{"formula": "trigonal RbNaPb2As2(11-20) surface", "sg": "P3m1", "case": "film thickness 10.7 Å", "xc": "HISS", "calculated bandgap energy [eV]": 0.8}
{"formula": "KMgCuS2", "sg": "P2/c", "case": "neutral Cu-on-Mg antisite, 40-atom cell, from the pure elements", "xc": "r²SCAN", "formation energy E_f [eV]": 3.0}
{"formula": "Hg3SSe2", "sg": "Cc", "xc": "HSE06", "remark": "doubtful: it includes the strain energy of another functional's geometry", "heat of formation [eV per atom]": -0.3}
{"formula": "orthorhombic SrMgGa", "sg": "Pnma", "xc": "HSEsol", "calculated bandgap energy [eV]": 0.0}
{"formula": "TaIrCoAl", "sg": "P4mm", "case": "Ti substituting for Ta, 1 in 8", "xc": "r²SCAN", "energy of substitution [eV]": -0.3}
{"formula": "Sc2CoGa", "sg": "Fm-3m", "case": "(110) surface, 4.5 Å film", "xc": "GGA-PBEsol", "remark": "not the ground state", "surface energy γ [J m⁻²]": 1.3}
{"formula": "tetragonal Pd5Ag(110) surface", "sg": "P4/mmm", "case": "film thickness 11.7 Å", "xc": "GGA-PBEsol", "remark": "doubtful", "N(E) within ~0.2 eV of EF [states/eV per atom]": 1.678}
{"formula": "tetragonal AuCu4Zn4", "sg": "I4/mmm", "xc": "WC", "calculated bandgap energy [eV]": 0.0}
{"formula": "hexagonal Ag5Se", "sg": "P-62m", "case": "neutral missing Ag atom (next to 10 Ag and 2 Se), 36-atom host supercell", "xc": "HSE12s", "N(E) within ~0.4 eV of EF [states/eV per atom]": 0.189}
{"formula": "trigonal Pd2AuTe6", "sg": "P-31m", "case": "neutral H in an interstitial position, pure-element reservoirs, 27-atom supercell", "xc": "HSE06", "remark": "doubtful: it includes the strain energy of another functional's geometry", "formation energy E_f [eV]": 0.7}
{"formula": "monoclinic Ir4In3Sn3", "sg": "P2/m", "xc": "OFR2", "calculated bandgap energy [eV]": 0.0}
{"formula": "InAl4P3Sb2", "sg": "R3m", "case": "(11-20) surface, 8.2 Å film", "xc": "GGA-PBEsol", "IP [eV]": 5.1}
{"formula": "monoclinic Cd5ZnS4TeSe", "sg": "Pm", "xc": "PET-OMat-S (machine-learned potential)", "aggregate shear-wave velocity VS [km/s]": 1.897, "θD from the mean sound velocity [K]": 210.8}
{"formula": "Sc2NiAl4Ge2", "sg": "I4/mmm", "case": "(101) surface, 7.8 Å film", "xc": "HSE06", "remark": "doubtful", "N(E) within ~0.2 eV of EF [states/eV per atom]": 0.304}
{"formula": "tetragonal La2Pt3AgSn4", "sg": "P-4m2", "case": "Bi incorporated on the Sn sublattice (site 2 of 3), 1 in every 16 substituted", "xc": "r2SCAN+SOC", "N(E) within ~0.4 eV of EF [states/eV per atom]": 0.441}
{"formula": "Ti2Nb2In", "sg": "C2/m", "xc": "GGA-PBEsol", "θD from the mean sound velocity [K]": 320.7}
{"formula": "rhombohedral CdNiC2O6", "sg": "R-3", "case": "Li incorporated on the Ni sublattice, 1 in every 7 substituted", "xc": "LDA+U", "total spin magnetic moment of the cell [μB]": 11, "largest local spin magnetic moment μ_spin [μB]": 1.715}
{"formula": "trigonal Sr2NiCu3Si2", "sg": "P3m1", "xc": "GGA-PBEsol", "compression modulus [GPa]": 74}
{"formula": "tetragonal KN3", "sg": "I4/mcm", "xc": "evGW0@r2SCAN", "calculated bandgap energy [eV]": 7.5}
{"formula": "trigonal SnGeTe3", "sg": "P-31m", "case": "neutral Te on the Sn site, 30-atom host supercell", "xc": "r2SCAN+rVV10", "N(E) within ~0.4 eV of EF [states/eV per atom]": 0.278}
{"formula": "triclinic CaGe2O5", "case": "C incorporated on the O sublattice (site 1 of 5), 1 in every 20 substituted", "xc": "r2SCAN+D3(BJ)", "calculated largest energy gap near the Fermi level [eV]": 2.128, "calculated HOMO-LUMO energy gap ΔEHL [eV]": 2.128}
{"formula": "CaNi4Sn6", "sg": "I-42m", "case": "(001) surface, 9.4 Å film", "xc": "HSE06", "N(E) within ~0.2 eV of EF [states/eV per atom]": 0.344}
{"formula": "Ti3MoC3N", "sg": "R3m", "case": "(11-20) surface, 7.6 Å film", "xc": "LDA", "remark": "doubtful: it includes the strain energy of another functional's geometry", "surface energy γ [J m⁻²]": 3.6}
{"formula": "orthorhombic MoAl2(001) surface", "sg": "Cmcm", "case": "film thickness 5.5 Å", "xc": "r2SCAN+D3(BJ)", "work function Φ [eV]": 4.3}